First-principles data

Q: What does PBE0-D3(BJ) give for the gas-phase reaction AlH2Et → AlH + C2H6 (remark: not checked against measurements)?
A: The ΔH_298K for the reaction is 106.8 kJ/mol and the reaction entropy ΔS$_{r}$ (298 K, 1 bar) is 111 J/(mol K).

Q: What does optB88-vdW//r²SCAN+rVV10 give for the reaction [C6H13S]* + MoCl5 → Cl* + [C6H13S]MoCl4 at a full inhibitor layer of hexanethiol (bound by HexSH + OH* → C6H13S* + H2O; 4.5 per nm²), less one molecule per cell, on non-crystalline Al$_{2}$O$_{3}$ with 7.2 surface OH groups per square nanometer (1.11 nm² cell) (remark: not checked against measurements; a higher saddle may lie on the way; from a constrained structure, not a true saddle; one patch of a glass that a learned potential made; the products lie above the transition state; the slab has a lower form; the top may be a constrained point on the way into the layer)?
A: The transition-state energy referenced to the reactants at infinite separation is -0.90 eV.

Q: What does HISS give for interstitial O$_{2}$ in an amorphous In–Ga–Zn oxide with atomic ratio In:Ga:Zn = 5:1:6 (at a site beside a void where it rests at charge 0 as a triplet O2 molecule, with O bonded to no metal, and O bonded to no metal, Fermi level at the conduction band minimum, against O2 gas) (remark: a learned potential made the glass; not checked against measurements, and a related check on crystals missed; without dispersion; one site in one model; includes a lasting rearrangement of the glass)?
A: The E$_{form}$, charge state -2 is -0.74 eV.

Q: What does r²SCAN+rVV10//rev-vdW-DF2 give for iPr-amd adsorbed on Co/Si-terminated CoSi(100) (iPr-amd: N,N'-diisopropylacetamidinate) (remark: the same calculation in rev-vdW-DF2 missed its lab check; the slab's lower magnetic state isn't used)?
A: The reaction energy to form it from the gases CH$_{4}$, NH$_{3}$ and H$_{2}$ is 5.39 eV.

Q: What does transition-state theory on optB88-vdW//r²SCAN+rVV10 (no better than guessing on published processes) give for the initial uptake of MoCl5 after the inhibitor aniline (100 Pa; a full layer wherever it stays) on pristine TiN(100) against an amorphous SiO$_{2}$ surface carrying 4.1 OH groups per nm² (precursor at 10 Pa) (remark: r2SCAN+rVV10 missed its lab check on sticking probabilities; first steps on ideal surfaces, not a film's selectivity; one patch of a glass that a learned potential made; the slab has a lower form; this approach missed its lab check on selectivity; uptake on SiO2 may be too low; uptake on TiN(100) is rough)?
A: The log10 of the uptake rate on TiN(100) over that on SiO$_{2}$ at 250 °C is -8.5.

Task: estimate the r²SCAN ΔSCF on r²SCAN+rVV10 geometries result for an N atom (in C6H18HfN3; bonded to 2 C and Hf; accepting an H bond from O; one of 3 alike) of the adsorbed product of the step O-H* + Hf(NMe2)4 → O-Hf(NMe2)3* + HNMe2 on hydroxylated (111)-oriented slab of bixbyite In$_{2}$O$_{3}$ with 3.4 bridged OH groups per nm² (coverage 0.56 per nm²) (remark: not checked against measurements; the product may have lower forms).
Answer: N 1s binding energy shift relative to N bonded to 2 C and one Hf in gas-phase TDMAH -1.15 eV, initial-state (IS) shift of the N 1s core-electron binding energy from that of N attached to 2 C and Hf in gaseous Hf[N(CH₃)₂]₄ -0.25 eV and core-hole screening contribution to the N 1s core-level shift with respect to N bound to 2 C and Hf in gas-phase TDMAH -0.90 eV

Task: estimate the PBEsol ΔSCF on r²SCAN+rVV10 geometries result for a surface N atom (bonded to 2 H and 2 Si; donating 2 H bonds to N; 1.4 Å below the adsorbate-free surface's top heavy atom) beside intact adsorbed TiI4 on β-Si$_{3}$N$_{4}$ (0001) facet functionalized with NH$_{2}$ at 6.0/nm² and NH at 6.0/nm² (coverage 0.67 per nm²) (remark: its lab check passed, but had no case like this; a bond of the surface opens).
Answer: N 1s XPS peak position on a binding-energy scale zeroed at the adsorbate-free surface's vacuum level and calibrated with one measured line 402.98 eV and XPS chemical shift of N 1s from the substrate component 2.43 eV

Q: What does optB86b-vdW give for a bilayer of WSSe (S-W-Se from the bottom) on MoSSe (Se-Mo-S from the bottom) sliding from AbA BcB to AbA CaC stacking (sites lettered from the bottom, anions in capitals, strained to a common lattice) (remark: not checked against measurements; sensitive to the choice of valence shells)?
A: The interlayer adhesion energy in AbA CaC stacking is 25.13 meV/Å², the E$_{barrier}$ for sliding from AbA CaC is 16.99 meV per unit cell, the area-normalized sliding barrier from the AbA CaC state is 1.882 meV/Å², the sliding barrier (out of AbA BcB stacking) is 15.81 meV per unit cell and the ideal interlayer shear strength for sliding from AbA CaC stacking is 507 MPa.

Q: What does ωB97X-D3(BJ) give for gaseous SnFBr3 (name: tribromofluorotin)?
A: The vibrational zero-point energy is 0.127 eV, the min. harmonic vib. freq. is 67 cm⁻¹ and the harmonic wavenumber of the highest-frequency mode is 651 cm⁻¹.

Task: estimate the rev-vdW-DF2//r²SCAN+rVV10 result for AlCl3 adsorbed on AlN(0001), with three F for every four top Al atoms (coverage 1.00 per nm², reacted: split into AlCl2 (on Al and F) and Cl (on Al), 1 Al-Cl bond opened) (remark: not checked against measurements; the slab has an unscreened polarization field; counts from the monomer, though the vapour can be largely dimers; other products may be lower).
Answer: ΔE$_{ads}$, reactive, from the gas phase (exothermic < 0) -3.36 eV

Task: estimate the r²SCAN+rVV10 result for MoCl5 adsorbed on (-111) facet of monoclinic HfO$_{2}$ bearing 2.3 terminal and 6.9 bridging chlorine atoms per square nanometer (1.31 nm² cell) (remark: not checked against measurements; includes the strain of a crowded layer).
Answer: adsorption energy for molecular (undissociated) adsorption, negative if favourable -0.58 eV

Q: What does PBEsol on rescaled r²SCAN geometries give for a free-standing 0.23 nm thick (100) film of ZrN in Fm-3m (1 atomic layer) (remark: this method missed its lab check on elements' work functions)?
A: The work function is 3.82 eV.

Task: estimate the ωB97M(2)//PBE0-D3(BJ) result for the gas-phase reaction TaCl4(NHiPr) → TaHCl4 + HN=CMe2 (remark: not checked against measurements; the saddle lies below the separated products).
Answer: enthalpy of activation, ΔH‡, at T = 298 K for one step 153.8 kJ/mol

Q: What does transition-state theory on optB88-vdW//r²SCAN+rVV10 give for the reaction Ge-H* + SiHCl3 → Ge-SiHCl2* + HCl on Si0.5Ge0.5(100)-(2×1), with one H on each dimer atom (1.22 nm² cell, gas at 10 Pa) (remark: r2SCAN+rVV10 missed its lab check on sticking probabilities; an upper limit; one random arrangement of the alloy; other bonds change too; with estimated vibrations)?
A: The log10 k$_{fwd}$ (k$_{fwd}$ in s⁻¹, adsorbed reactant) at 250 °C is -2.7.

Q: What does ωB97M-V/SMD//B3LYP-D4 give for the aqueous reaction in which HCl breaks the Sn-O bond of the Sn(CH$_{3}$)(OH)$_{2}$-OSn(OH)$_{2}$CH$_{3}$ cluster (a model for a tin-oxo metal oxide resist) (3 further explicit waters, etchant at 1 mol/L, its parts already together, a path on which the metal first binds the new group) (remark: this method missed its lab check; includes the metal's uptake of water; the metal may hold too few waters; forms with a further bridge, which can be much lower, were left out)?
A: The complexation free energy at 25 °C (reactant complex minus separated reactants) is -33.7 kJ/mol, the G(TS1) − G(separated reactants) for Sn–Cl bond formation with H transfer at 25 °C is -1.8 kJ/mol, the intermediate free energy referenced to the free reactants (bond not yet broken, entering group other than water bonded to the metal, 25 °C) is -69.7 kJ/mol and the Gibbs free energy of the product complex relative to the separated reactants at 25 °C is -53.0 kJ/mol.

Q: What does optB88-vdW//rev-vdW-DF2 give for CsCl-type RhZn (remark: not checked against measurements)?
A: The enthalpy of formation is -0.38 eV atom⁻¹.

Task: estimate the ωB97X-D3(BJ) result for gaseous NCO⁻ (singlet, anion of: the neutral radical of the isocyanato ligand).
Answer: vibrational zero-point energy 0.298 eV

Task: estimate the rev-vdW-DF2//r²SCAN+rVV10 result for the reaction HCl(g) → Cl(surface) + 1/2 H2(g) on Cu(111) + 6.1 Cl/nm² (adsorbed on the bare surface) (0.66 nm² cell) (remark: r2SCAN+rVV10 missed its lab check).
Answer: ΔE$_{r}$ averaged over coverage from 0 to this value -1.10 eV

Task: estimate the rev-vdW-DF2 result for CH$_{3}$CH(CH$_{3}$)CH(CH$_{3}$)CH$_{3}$(ads) → CH$_{3}$CH(CH$_{3}$)C(CH$_{3}$)CH$_{3}$(ads) + H(ads) on the Ru(10-15) surface (remark: this method missed its lab check).
Answer: activation energy from the adsorbed reactant 0.42 eV and transition-state energy relative to the gas-phase reactant -0.48 eV

Q: What does r²SCAN give for GaAs (F-43m) at a substitutional Be doping level of 3.4×10²⁰ cm⁻³ (Ga-site dopant fraction x = 1.56%) (periodic array of neutral dopants, at the undoped r2SCAN lattice, no spin-orbit coupling) (remark: the same calculation in HSE06 missed its lab check)?
A: The increase in the optical gap ΔE$_{g}$,opt (undoped host, rigid bands, equal hole density) is 0.284 eV, the optical effective mass of the undoped host at the same hole concentration in the rigid-band approximation is 0.396 mₑ and the unscreened plasma energy of the undoped host in the rigid-band approximation at the same hole concentration is 1.09 eV.

Q: What does r²SCAN-D4//ωB97X-D3(BJ) give for gaseous IrOI2 (name: diiodooxoiridium) (remark: not checked against measurements; probably a little low, as the bonds to iodine come out too short)?
A: The electron affinity at the fixed neutral geometry is 2.36 eV and the E(neutral) − E(anion) at the anion's equilibrium geometry is 3.05 eV.

Task: estimate the r²SCAN result for self-trapped holes (a peroxide at charge +2) in amorphous In-Ga-Zn oxide (In:Ga:Zn = 2:1:1) (mean over sites at the top of the valence band, Fermi level at the conduction band minimum, against the perfect film) (remark: a learned potential made the glass; not checked against measurements, and a related check on crystals missed).
Answer: E$_{form}$, charge state +2 2.45 eV

Task: estimate the PBEsol ΔSCF on r²SCAN+rVV10 geometries result for a surface Al atom (bonded to 6 Ru and 4 Al, and to As of the adsorbate; level with the adsorbate-free surface's top heavy atom) beside reacted AsH3 (split into AsH (on Al and Ru) and 2 × H (on Ru)) on bare RuAl (110) substrate (coverage 1.00 per nm²) (remark: its lab check passed, but had no case like this; other products may be lower).
Answer: XPS chemical shift of Al 2p3/2 from the substrate component 0.42 eV

Task: estimate the RPBE//r²SCAN+rVV10 result for the reaction Al* + 3 F* + C2H6(g) → Al vacancy + AlF2(C2H5)(g) + HF(g) at a top Al atom (originally bonded to 5 F) on non-crystalline AlF$_{3}$ (1.39 nm² cell) (remark: r2SCAN+rVV10 missed its lab check on which materials etch; one site of one small amorphous model).
Answer: overall ΔE per removed atom 4.17 eV